Calculated properties

Al2 Mn1 V1 (space group F-43m) by LDA (remark: doubtful: it includes the strain energy of another functional's geometry) → formation energy per atom -0.26 eV per atom